Formula  Space group  System  Functional  Shortest B–N bond length, q = +6 [Å]  Magnitude of the B displacement from its lattice site for defect charge +6 [Å]
Al₇InN₈  Cm  B_N defect, an ordered alloy, on the 2a site with 4 Al neighbours at a mean 1.94 Å  HSE06  1.46  2.28